crystal & symmetry & case & functional & remark & result \\
\hline
InGaZnO4 & P2/m & W on In's site next to a vacancy of Zn, with its cations ordered, on the In site with 6 O neighbours at a mean 2.19 Å, net spin 0 μB at charge +1 and 1 μB at charge 0 & hybrid DFT (HSE06) & such barriers missed their lab check, and real ones can be far lower & classical thermal barrier for electron capture from the 1D configuration-coordinate model, starting charge state +1 0.12 eV; Marcus activation energy for electron capture by the defect in charge state +1 0.12 eV; classical barrier for hole capture at charge state 0 (configuration-coordinate diagram) 1.12 eV; Marcus-theory energy barrier to hole capture, initial charge 0 0.99 eV \\
a-In-Ga-O (cation ratio In:Ga = 1:5) & - & O atom (neighbours Ga at 1.85 Å (which has 5 O), Ga at 1.88 Å (5 O), Ga at 1.94 Å (4 O); 2.62 Å from the defect) at an O vacancy (charge 0; the missing O was bonded to 3 Ga; nearest metals Ga at 1.5 Å, Ga at 1.6 Å, Ga at 2.1 Å, Ga at 3.3 Å and Ga at 3.4 Å), spectrum broadened by 1 eV, photon energies calibrated using the experimental ZnO peak & r2SCAN with a full core hole & such values missed their lab check; a learned potential made the glass & rising-edge energy at 0.25 Mb in the O K-edge absorption spectrum 532.26 eV; center of gravity of the O K-edge absorption from 528 to 548 eV 539.11 eV; O K-edge NEXAFS peak position (1st of 5) 534.0 eV; energy of the 2nd of 5 peaks in the O K-edge XANES 535.7 eV; energy of the 3rd of 5 absorption maxima at the oxygen K edge 538.3 eV; oxygen K-edge absorption peak energy (4th of 5 peaks) 541.3 eV \\
WSSe/WSSe bilayer whose lower layer has its S side up and upper layer its S side down (Se-W-S then S-W-Se from the bottom), stacked midway between AbA BcB and AbA CaC & - & 4 GPa pressure applied perpendicular to the layers, first letter is the lowest site, anion sites in capitals & r2SCAN+rVV10 & not checked against measurements & relative enthalpy ΔH with respect to AbA BcB stacking 37.09 meV per unit cell; distance from the top atomic plane of the lower layer to the bottom atomic plane of the upper layer 2.854 Å \\
the reaction RuH2(PF3)4* → RuH(PF3)4* + H* on Al-terminated RuAl(100) precovered with 4.3 C2H5 per nm² & - & 1.61 nm² cell & rev-vdW-DF2 & this method missed its lab check on clean surfaces' barriers; the program warned about an electronic state & apparent activation barrier, referenced to the gas-phase reactant 0.79 eV \\
tetragonal rutile tin dioxide & - & C_{O} center, charge +3, spin 1/2, about C1 symmetry, nucleus: O with 3 Sn at 2.04 to 2.06 Å, 2.67 Å from the atom with the most spin & r2SCAN on HSE06 geometries & this charge is never the stable one; a lower, rearranged state exists; in a test radical the isotropic part was over 25% off the all-electron value & isotropic ¹⁷O hyperfine constant A_iso -22.7 MHz; electron–nuclear dipolar coupling constant T for ¹⁷O (A∥ = A_iso + 2T) -9.01 MHz \\
gas-phase protolysis Rh(C2H4)2(acac) + PH3 → Rh(C2H4)2(PH2) + Hacac & - & Hacac: acetylacetone (enol), acac: acetylacetonate & ωB97M-V//ωB97X-D3(BJ) & - & κ_Eckart (highest TS, 100 °C) 1; κ_Eckart (highest TS, 200 °C) 1; κ_Eckart (highest TS, 300 °C) 1; κ_Eckart (highest TS, 400 °C) 1 \\
amorphous phase of In-Ga-Zn-O with 3:1:2 cation stoichiometry & - & O atom (neighbours Ga at 1.84 Å (which has 4 O), Zn at 2.00 Å (4 O), In at 2.25 Å (6 O)), no defects, quench #5, broadening = 1 eV, energy calibrated to expt. ZnO peak & r2SCAN with a full core hole & such values missed their lab check; a learned potential made the glass & rising-edge energy at 0.25 Mb in the O K-edge absorption spectrum 531.92 eV; center of gravity of the O K-edge absorption from 528 to 548 eV 538.33 eV; O K-edge NEXAFS peak position (1st of 2) 533.9 eV; energy of the 2nd of 2 peaks in the O K-edge XANES 541.4 eV \\
amorphous In-Ga-Zn oxide (In:Ga:Zn = 2:1:3) & - & O atom (bonded to 3 In at 2.08 to 2.22 Å), defect-free, quenched sample 5 & r2SCAN with semicore states & such values missed their lab check; a learned potential made the glass & electric quadrupole coupling constant C_Q of the O-17 nucleus 3.50 MHz \\
θ-TaN(0001) with Ta as the outermost layer, clean & - & etch step CHF3(g) → CF (on 3 Ta) + F (on 1 Ta) + F (on 3 Ta) + H (on 1 Ta), where that H hasn't left its own atom, but only leans on the surface (CHF3 breaking its C-F bond), 0.89 nm² supercell & r2SCAN+rVV10 & a structure isn't fully relaxed; the surface is metastable, as it has a lower form & r(F-C) at the TS, bond broken 1.76 Å; lower bound on the imaginary frequency of the transition state 391 cm^-1 \\
CoCl2(10-14) with one added CoCl2 unit & - & reaction Co* + 2 Cl* + THF(g) → CoCl2(THF)(g) at the added Co atom (originally bonded to 4 Cl), 1.49 nm² supercell & HSE06-D3(BJ)//r2SCAN+rVV10 & not checked against measurements & overall reaction energy per removed atom 0.43 eV \\
an extra Sb atom in amorphous Mo2C & - & relaxed from the largest voids, mean over sites & RPBE on r2SCAN geometries & the same calculation in r2SCAN missed its lab check; a learned potential made the glass; other atoms move most in some hops; single hops understate the barrier to diffusion & min E_m (single hop) 1.74 eV; insertion energy at the transition state of the easiest hop, with respect to bulk Sb 3.48 eV \\
Cl diffusion along the Σ11 (113)[1-10] symmetric tilt grain boundary in fcc Au & - & - & DFT (r2SCAN) & this method missed its lab check & relative energy of substitutional Cl, referenced to the most stable Cl state there 0.22 eV; relative energy of the substitutional Cl–vacancy pair on Au sites, referenced to the most stable Cl state there 0.00 eV; relative stability of the Cl interstitial/interstitialcy (energy above the lowest-energy Cl state there) 1.65 eV \\
fluorinated α-phase Al2O3(0001) with 10.2 F per square nanometre & - & reaction Al* + CH3CN(g) → Al(CH3CN)* at a top Al atom (originally bonded to 3 F and 3 O), restructured surface, 1.37 nm² supercell & rev-vdW-DF2//r2SCAN+rVV10 & not checked against measurements; the surface has many rebuilt forms, and lower ones may exist & reaction energy of the ligand's uptake -1.91 eV \\
monoclinic P21/c Hf0.5Zr0.5O2 with 6.25% cation-site Ba doping and 3.12% of O sites vacant for charge compensation & - & polar-phase (111) in-plane lattice, ε_∥ = 0%, this phase in its lowest-energy epitaxial orientation, single quasirandom Hf15Zr15Ba2O62 supercell & r2SCAN+rVV10 & - & Ba effective coordination number 6.0; average bond length of Ba 2.566 Å; Hf effective coordination number 6.1; average bond length of Hf 2.111 Å; Zr effective coordination number 6.1; average bond length of Zr 2.130 Å \\
Si–C bond-breaking reaction between H2O and the organosilicate low-k model compound Si(OH)3-CH3 in the aqueous phase & - & no further explicit waters, etchant at 1 mol/L, an alternative to the lowest path found, dissociative path & PBE0-D3(BJ)/SMD//B3LYP-D4 & this method missed its lab check & overall free-energy barrier ΔG‡ (25 °C, largest climb from the reactants or any earlier minimum) 214.7 kJ mol⁻¹ \\
bixbyite scandia & - & F_{O}-F_{O} complex, charge -2, atom: F with 3 Sc at 2.04 to 2.19 Å, 1 F at 2.38 Å and 2 O at 2.59 to 2.64 Å, part of the defect & r2SCAN ΔSCF & such values missed their lab check, which had only other elements & F 1s core-level binding energy shift relative to substitutional F on the O site in charge state +1 -1.36 eV; F 1s initial-state CLS vs. F_O (q = +1) -1.32 eV; final-state relaxation contribution to the F 1s BE shift (reference: F on the O sublattice at charge +1) -0.04 eV \\
monoclinic zirconium dioxide & - & N_{i} center, net magnetization 1 μB (q = -2), 0 μB (q = -3) & DFT (r2SCAN) & one charge is never the lowest (negative U); this method missed its lab check & (3−/2−) triple acceptor level above the valence band 2.20 eV; (3−/2−) triple acceptor level below the conduction band 1.96 eV \\
α-cristobalite SiO2(101) with 4.9 single silanols per nm² & - & band of the C-H stretch of CH3 bonded to N (the higher in wavenumber of 2 such; 4 modes per cell) at the reacting site after the step O-SiMe3* + Sn(NMe2)4 → O-Sn(NMe2)3* + SiMe3(NMe2) (earlier: SiMe3(NMe2) binds at O-H and loses NMe2 as HNMe2), 1.6 nm² cell & r2SCAN+rVV10 & the product may have lower forms & average length of the bonds undergoing the stretching vibration 1.097 Å; bond-projected interatomic force constant in Cartesian coordinates 28.7 eV/Å² \\
polar orthorhombic (Pca21) HfO2 with Sn on 6.25% of the cation sites & - & (111) film at +2% biaxial strain, one quasi-random Hf30Sn2O64 cell, uniform polarization reversal with the polar and spacer layers swapping roles & DFT (PBEsol) & not checked against measurements & ferroelectric switching energy barrier 45.1 meV per formula unit; E_reversed − E_initial (dopants fixed in place) 0.0 meV per formula unit; ½ΔP on switching, c-axis component 45.8 μC/cm² \\
a-Ga-Zn-O (cation ratio Ga:Zn = 5:1) & - & O atom (neighbours Ga at 1.83 Å (which has 4 O), Ga at 1.90 Å (4 O), Zn at 1.95 Å (4 O)), pristine, quenched model 7 & r2SCAN ΔSCF & not checked against measurements; a learned potential made the glass & O 1s core-level shift (CLS) from the mean O binding energy in the pristine film -0.18 eV \\
monoclinic hafnia & - & Si_{Hf}-Ta_{Hf} complex, charge 0, spin 1/2, about C1 symmetry, nucleus: O with 1 Ta at 2.04 Å and 2 Hf at 2.10 to 2.14 Å, 2.77 Å from the atom with the most spin & hybrid DFT (HSE06) & - & oxygen-17 hyperfine interaction tensor eigenvalue closest to zero -37.8 MHz; ¹⁷O principal hyperfine coupling constant (middle by magnitude) -38.0 MHz; ¹⁷O principal hyperfine coupling constant (largest in magnitude) -48.2 MHz; A_iso^core(¹⁷O) 1.90 MHz \\
crystalline Si3Ge (P-4m2) with 1.9×10²⁰ cm⁻³ of Bi impurities at 1.56% Ge-site occupancy & - & long-range-ordered alloy, regularly spaced neutral dopants, constrained to the pristine r2SCAN cell, no SO coupling & DFT (r2SCAN) & not checked against measurements & VBM energy of the doped crystal relative to the pristine VBM, after alignment at the host cores -0.007 eV; band-unfolding weight of the VBM state 100 %; bismuth character of the valence band edge 0.5 %; CBM shift upon doping, with host-core alignment -0.067 eV; retained spectral weight at the conduction band minimum (CBM) 94 %; Bi character of the CBM 3.6 % \\
the gas-phase oxidative addition MoI4 + CH4 → MoH(CH3)I4 & - & - & r2SCAN-D4//ωB97X-D3(BJ) & the same calculation in ωB97M-V missed its lab check on activation energies & activation enthalpy ΔH‡ at 298 K for the singlet pathway from isolated reactants 196.3 kJ mol⁻¹ \\
niobium disilicide (NbSi2) & P6222 & Mn_{Si} center, element-rich limits at μ_i = μ_i(pure element) or where a vacancy formation energy reaches zero, other compounds neglected & DFT (r2SCAN) & not checked against measurements & Mn impurity formation energy in the Nb-rich limit, referenced to bulk Mn 0.31 eV; Mn impurity formation energy in the Si-rich limit, referenced to bulk Mn 1.11 eV \\
a-In-Ga-O (cation ratio In:Ga = 1:2) & - & O atom (of a hydroxyl; neighbours Ga at 1.90 Å (which has 4 O), Ga at 2.15 Å (6 O), In at 2.59 Å (5 O); H at 0.986 Å; 0.99 Å from the defect) at interstitial H (charge +1; as a hydroxyl; nearest metals Ga at 2.3 Å, Ga at 2.7 Å, In at 2.7 Å, Ga at 2.8 Å and Ga at 2.9 Å) & r2SCAN with a full core hole & such values missed their lab check; a learned potential made the glass; includes a lasting rearrangement of the glass & O K-edge onset energy relative to that of the same atom in the defect-free cell 1.61 eV; O K-edge NEXAFS centroid shift referenced to the same atom without the defect 1.11 eV \\
Si vacancy near the Si3N4/Si(111) interface & - & 0.7 Å into the Si from interface 1, at a site bonded to 1 N + 3 Si, Fermi level at the VBM of Si, against Si & HISS & one site in one model; a nearby site is lower; a lower state of another sort isn't counted; not checked against measurements & formation energy for a defect charge of 0 4.38 eV; formation energy for a defect charge of -1 5.38 eV \\
ZrO2:(Mg,Mo) in the polar Pca2₁ phase, on 6.25% and 6.25% of cation sites respectively & - & cell and ions relaxed to zero stress, single Zr28Mg2Mo2O64 SQS cell & DFT (r2SCAN) & not checked against measurements & direction-averaged optical permittivity 5.15 \\
Y-doped Cu Σ5 (310)[001] symmetric tilt grain boundary (fcc) & - & one solute per 0.81 nm² of boundary area & DFT (r2SCAN) & this method missed its lab check & solute binding energy at the most stable site relative to a substitutional site in bulk Cu, negative if bound -2.26 eV \\
hafnium carbide (HfC) & Fm-3m & Pd_{Hf} center, element-rich limits at μ_i = μ_i(pure element) or where a vacancy formation energy reaches zero, other compounds neglected & PBEsol on r2SCAN geometries & not checked against measurements & Pd impurity formation energy in the Hf-rich limit, referenced to bulk Pd 4.64 eV; Pd impurity formation energy in the C-rich limit, referenced to bulk Pd 3.42 eV \\
zinc-blende gallium arsenide & - & Ga_{As}-Te_{As} complex, charge 0, spin 1/2, about Cs symmetry, nucleus: As with 4 Ga at 2.45 to 2.46 Å, 4.1 Å from the atom with the most spin, mean of 2 alike & hybrid DFT (HSE06) & the isotropic part lacks core polarization; in a test radical the isotropic part was over 25% off the all-electron value & ⁷⁵As hyperfine principal component A_1 (ordered by increasing magnitude) 9.01 MHz; intermediate-magnitude principal value of the ⁷⁵As hyperfine tensor 11.9 MHz; ⁷⁵As A-tensor principal value A_3 (ordered by increasing magnitude) 52.8 MHz \\
zirconium disilicide (ZrSi2) & Cmcm & Ru_{Si} center, lowest-energy inequivalent site & PBEsol on r2SCAN geometries & not checked against measurements & heat of solution of ruthenium (references: bulk Ru and bulk Si) 0.92 eV \\
a Ga vacancy near the interface of Si3N4 on the polar faces of Al0.25Ga0.75N & - & 5.8 Å into the Al0.25Ga0.75N from interface 1, the metal face, (0001), of Al0.25Ga0.75N against Si3N4, at a site bonded to 4 N & hybrid DFT (HSE06) & one site in one model; the defect moves or rebonds away from this site & net spin magnetic moment in charge state +3 0.00 μB; shortest N-N distance across the vacancy in charge state +3 1.27 Å \\